Calculated properties

Q: What does HSE06 give for Mg₆ZnAlSbTe₇ (space group Pmn2₁, orthorhombic) (remark: or more)?
A: The mh* in the heaviest direction (HSE06) is 50 m_e.

Q: What does HSE06 give for AgGaSi3H2Br3 (space group C2/m) (carriers: holes) (remark: or more)?
A: The mh* in the heaviest direction (HSE06) is 50 m_e.